First-principles data

Calculations on a Zn atom (bonded to 4 O; to 5 O without the defect; 2.60 Å from the defect) at interstitial H (charge -1; as a hydroxyl; nearest metals In at 2.6 Å, Zn at 2.6 Å, Ga at 3.0 Å, Ga at 3.0 Å and Ga at 3.1 Å) in amorphous InGaZnO4 of low density (5.24 g/cm³) with LAK on r2SCAN geometries (remark: such values missed their lab check; a learned potential made the glass; metals trap two of the electrons, and in HSE06 such forms are almost never as stable as charge +1) yield a nuclear quadrupole coupling constant C_Q of ⁶⁷Zn of 11.1 MHz.